DFT results

At the r2SCAN level, Pt6MnY (space group P4/mmm, #123) shows a reflectance dip wavelength of 680 nm and a minimum reflectance of the dip of 54 %. At the r2SCAN level, ZnRhNiFe (space group F-43m, #216) shows a reflectance dip wavelength of 690 nm and a minimum reflectance of the dip of 52 %. At the r2SCAN level, CuLaSrGe3 (space group Fmmm, #69) shows a reflectance dip wavelength of 660 nm and a minimum reflectance of the dip of 43 %. According to r2SCAN, GaCrMn2 (space group P4/mmm, #123) has a reflectance dip wavelength of 400 nm and a minimum reflectance of the dip of 46 %.